DFT results

1. the gas-phase dissociation ScCl3(NCMe) → ScCl2(NCMe) + Cl, NCMe: acetonitrile: ωB97M-V//ωB97X-D3(BJ) (remark: not checked against measurements) dissociation energy at 0 K 5.01 eV
2. reaction MoH2Cp2* + O* → MoH2(Cp)* + cyclo[CH(O)CHCHCHCH]* on Mo(110) precovered with 6.8 O per nm², slab cell with a surface area of 1.75 nm²: harmonic transition-state theory on optB88-vdW//rev-vdW-DF2 (remark: the same calculation in rev-vdW-DF2 missed its lab check on clean surfaces' barriers; the saddle has no imaginary mode on a rigid slab; the barrier may be too low, as DFT didn't follow the whole path; DFT didn't follow the whole path; may be too fast, as any rise to the separated fragments isn't counted) log₁₀(k_1/s⁻¹), forward step, per site with θ = 1 for each adsorbed reactant, T = 200 °C -1.5, log₁₀(k_1/s⁻¹), forward step, per site with θ = 1 for each adsorbed reactant, T = 300 °C 1.0, log₁₀(k_1/s⁻¹), forward step, per site with θ = 1 for each adsorbed reactant, T = 400 °C 2.9
3. an adlayer of SiH3 on Si-terminated HfSi(210) (axes b < c < a), 1.07 nm² cell: r²SCAN+rVV10//rev-vdW-DF2 (remark: not checked against measurements; at best metastable in rev-vdW-DF2) average formation energy per adsorbate with respect to SiH4 and H2 gases, 7.5 adsorbates/nm² -0.54 eV, average formation energy per adsorbate with respect to SiH4 and H2 gases, 9.4 adsorbates/nm² -0.09 eV
4. (101) surface of α-cristobalite SiO2 with a single-silanol density of 4.9 nm⁻², N atom (in C4H13N2Zr; bonded to 2 C and Zr; one of 2 alike) of the adsorbed product of the step O-Zr(NMe2)3* → O-ZrH(NMe2)2* + MeN=CH2 (earlier: Zr(NMe2)4 binds at O-H and loses NMe2 as HNMe2), surface coverage 0.61 nm⁻²: HSE06 ΔSCF on r²SCAN+rVV10 geometries (remark: not checked against measurements; the product may have lower forms) N 1s binding energy shift with respect to N bound to 2 C and one Zr in gas-phase TDMAZr 0.16 eV
5. hydrogen-covered Si(001)-(2×1) surface, apart from the reaction site, with one phosphorus atom directly underneath that site, reaction SiHCl3(g) → SiHCl2* + Cl* (dissociative adsorption) at the two atoms of one dimer (bare Si and bare Si), in-plane supercell area 2.36 nm²: rev-vdW-DF2//r²SCAN+rVV10 (remark: r2SCAN+rVV10 missed its lab check on barriers) activation barrier from the adsorbed state 0.27 eV, ΔE_TS with reactants at infinite separation as reference -0.11 eV, activation energy for the back reaction 1.34 eV, overall barrier height, largest energy difference between any state and a later, higher one 0.27 eV
6. Cu_3 cluster on a 1T-HfS2 monolayer, before reaction with the surface: DFT (PBEsol) (remark: the same calculation in r2SCAN+rVV10 missed its lab check; the flat form isn't level) energy of the heaped or upright form less the flat-lying form -0.21 eV
7. gas-phase dissociative electron attachment e⁻ + AsH2(OtBu) → AsH(OtBu)⁻ + H: CCSD(T)//ωB97X-D3(BJ) (remark: not checked against measurements) thermochemical threshold E_th(0 K) 1.85 eV
8. the reaction CH* + O* → OH* + C* on Ir(211): harmonic transition-state theory on rev-vdW-DF2 (remark: this method missed its lab check on barriers) log₁₀(k_1/s⁻¹), forward step, per site with θ = 1 for each adsorbed reactant, T = 200 °C -0.4, log₁₀(k_1/s⁻¹), forward step, per site with θ = 1 for each adsorbed reactant, T = 300 °C 1.9, log₁₀(k_1/s⁻¹), forward step, per site with θ = 1 for each adsorbed reactant, T = 400 °C 3.6, base-10 logarithm of the per-site reverse rate constant in s⁻¹ at 300 °C and unit coverages 4.9
9. clean (110) surface of RuAl, surface Ru atom (bonded to 6 Al and 4 Ru, and to F of the adsorbate; 0.1 Å above the adsorbate-free surface's top heavy atom) beside intact adsorbed CF3, surface coverage 1.00 nm⁻²: RPBE ΔSCF on r²SCAN+rVV10 geometries (remark: its lab check passed, but had no case like this; at best metastable, as a reacted form is lower) Ru 3d5/2 chemical shift referenced to the substrate's own Ru 3d5/2 line -0.07 eV
10. product complex of the gas-phase reaction MoF6 + Si(OH)(NH2)3 → Mo(OSi(NH2)3)F5 + HF, singlet; second reactant: a molecular model of a silanol on nitride; surface modeled: silicon nitride: PBE0-D3(BJ)//ωB97X-D3(BJ) (remark: not checked against measurements) H_rel (298 K, separated reactants as zero) -86.5 kJ/mol
11. amorphous In-Ga-Zn oxide (In:Ga:Zn = 2:1:2), Ga atom (with a share of the trapped electrons; neighbours O at 1.87, 1.87 and 1.97 Å; nearest metal Zn at 2.55 Å; 1.53 Å from the defect) at an O vacancy (charge 0; the missing O was bonded to 1 In, 1 Ga and 1 Zn; nearest metals Ga at 1.5 Å, Zn at 1.6 Å, In at 2.2 Å, Zn at 3.3 Å and Zn at 3.4 Å): r2SCAN meta-GGA (remark: a learned potential made the glass) excess s-electron population in the atomic sphere over that of the same atom in the absence of the defect 0.08
12. tetragonal P42/nmc phase of ZrO2 with Gd (6.25% of cation sites) and Ge (3.12% of cation sites), charge-balanced by vacancies on 1.56% of the O sublattice, cell and ions relaxed to zero stress, single Zr29Gd2GeO63 SQS cell: HSE06 hybrid DFT (remark: not checked against measurements) average ion-clamped dielectric constant ε_∞ 4.65